Simulation summary

Within RPBE, a (1 0 0)-oriented surface of domeykite (Cu3As) (remark: on (100), next to Cu) is found to have a RPBE energy barrier for O2 dissociation from the molecularly adsorbed state of 0.23 eV and a DFT-RPBE energy of side-by-side O2 dissociation products of -2.89 eV. Within hybrid DFT (HSE06), tetragonal CdZnSn2N4 in No. 82 is found to have a calculated electronic band gap of 0.90 eV. orthorhombic SrBi2Se4 in No. 62 was studied in HSE06 with spin-orbit coupling, where its difference between the direct and fundamental band gaps (HSE06+SOC) equals 0.00 eV and its HSE06 energy gap without minus with spin-orbit interaction equals 0.92 eV. Within RPA, on RPBE's structures, trigonal Ru3GaGe2(11-20) surface in No. 164 is found to have an adsorption energy of CO in the random phase approximation of -1.50 eV.